Calculated properties

At the DFT (PBEsol) level, Lu4SrBa2O9 (R32, no. 155) shows an electron effective mass of 0.44 electron masses.